{"formula": "CaCuF4", "sg": "I4/mcm", "xc": "r2SCAN", "bulk modulus [GPa]": 88}
{"formula": "CdHg4O5", "sg": "Ama2", "xc": "r2SCAN+rVV10", "bulk modulus [GPa]": 55}